Formula; Space group; Case; Functional; Result
scheelite-type calcium tungstate; -; uniaxially strained by +3% along [001]; WC; calculated bandgap energy 4.28 eV
Ag2AlSn; No. 123; -; MACE-MPA-0 (machine-learned potential); mean atomic volume 19.8 Å³ per atom
Al6Ba2CuPd; No. 166; -; PBEsol; K_0 64 GPa
C4CaMg3N8; No. 166; -; PBEsol; "mean clamped-ion dielectric constant 3.433; Tr(κ_L)/3 at room temperature 9.502 W m⁻¹ K⁻¹; κ_L perpendicular to c at room temperature 9.281 W m⁻¹ K⁻¹; κ_L along the c axis at room temperature 9.943 W m⁻¹ K⁻¹; average κ_L at room temperature (isotopically pure) 9.606 W m⁻¹ K⁻¹; n_avg (long-wavelength limit, mean over directions) 1.853"